First-principles data

Q: What does ωB97X-D3(BJ) give for the transition state of the gas-phase ligand exchange SiCl(CH3)3 + SiH3N(CH3)2 → SiCl(CH3)2(N(CH3)2) + SiH3CH3 (S = 0 pathway)?
A: The length of the breaking Si–C bond is 2.35 Å, the MBO of the breaking Si–C bond is 0.44, the length of the breaking Si–N bond is 1.89 Å, the MBO of the breaking Si–N bond is 0.69, the forming Si–N bond length is 1.84 Å and the MBO of the forming Si–N bond is 0.76.